Simulation summary

a (110) superlattice of perovskite SrTiO3 and SrSnO3 (1 and 1 cation planes in turn, stress-free, space group P21, pseudocubic axes a ≤ b) was studied in PBEsol on r²SCAN+rVV10 geometries (remark: not checked against measurements), where its a-axis Born effective charge averaged over the Ti atoms equals 5.73 e, its bb component of the Born effective charge tensor averaged over Ti sites equals 5.79 e, its mean titanium Born dynamical charge along c equals 5.75 e, its a-axis Born effective charge averaged over the O atoms equals -2.63 e, its bb component of the Born effective charge tensor averaged over O sites equals -2.65 e and its mean oxygen Born dynamical charge along c equals -2.52 e.
Within PBEsol on r²SCAN+rVV10 geometries, a (110) superlattice of perovskite CaTiO3 and CaZrO3 (1 and 1 cation planes in turn, stress-free, space group P21/c, pseudocubic axes a ≤ b) (remark: not checked against measurements) is found to have an a-axis Born effective charge averaged over the Ti atoms of 6.00 e, a bb component of the Born effective charge tensor averaged over Ti sites of 5.85 e, a mean titanium Born dynamical charge along c of 5.02 e, an a-axis Born effective charge averaged over the O atoms of -2.85 e, a bb component of the Born effective charge tensor averaged over O sites of -2.82 e and a mean oxygen Born dynamical charge along c of -2.61 e.
Within PBEsol on r²SCAN+rVV10 geometries, the anatase polymorph of TiO2 with substitution of 1 Ti by P and 1 O by N in every 16 formula units (stress-free P1 structure, lowest-energy arrangement identified, parent anatase axes, a ≤ b) (remark: not checked against measurements) is found to have an a-axis Born effective charge averaged over the Ti atoms of 6.43 e, a bb component of the Born effective charge tensor averaged over Ti sites of 6.07 e, a mean titanium Born dynamical charge along c of 5.56 e, an a-axis Born effective charge averaged over the P atoms of 4.58 e, a bb component of the Born effective charge tensor averaged over P sites of 4.90 e and a mean phosphorus Born dynamical charge along c of 4.57 e.